As measured, SiC (P63mc) has a band gap of 3.2 eV (4H, 298 K). According to HSE06, 4H-SiC [P6<sub>3</sub>mc] has a theoretical largest E<sub>g</sub> near the Fermi energy of 3.169 eV and a theoretical occupied-unoccupied gap of 3.169 eV.

At the PBEsol level, the (100) facet of Fe2 Ni1 Pt1 [I-4m2] (3.7 Å film) shows a vacuum work function of 4.6 eV.

At the PBEsol level, Au substituting for Zn in Ba2Zn2AsSbF2 [P4mm] (1 in 8) shows a ΔE<sub>sub</sub> of 0.3 eV.

According to PBEsol, Ge1 Hf1 Mg2 O6 [R3] has a mixing energy relative to MgGeO<sub>3</sub> and MgHfO<sub>3</sub> in the R-3 structure of 30.92 meV/atom.